[one-shot HSE06 on r2SCAN+rVV10 orbitals and geometries] vacuum-separated Hf₀.₅Zr₀.₅O₂ (011) slab containing 8 cation planes and constructed from the non-centrosymmetric orthorhombic structure (space group Pca2_1), alternating hafnium and zirconium planes, polar along c, oxygen atoms added in peroxide form, 3 for every 37 Å² of each face (remark: not checked against measurements; the k-mesh can miss a band edge): ionisation energy (polarization's positive face) = 7.50 eV, ionisation energy (polarization's negative face) = 8.67 eV, electron affinity (polarization's positive face) = 3.17 eV, electron affinity (polarization's negative face) = 4.34 eV, calculated band gap (counting any surface states) = 4.33 eV
[one-shot HSE06 on r2SCAN+rVV10 orbitals and geometries] antipolar Pbca HfO₂ (010) slab in vacuum (6 cation layers), indexed in a 10.0 × 5.2 × 5.0 Å basis, double-sided replacement of oxygen with NH, 2 per side per 50 Å² cell (remark: not checked against measurements; sensitive to the arrangement of H; the k-mesh can miss a band edge): ionisation energy (mean of both faces) = 7.36 eV, electron affinity (mean of both faces) = 2.50 eV, calculated band gap (counting any surface states) = 4.86 eV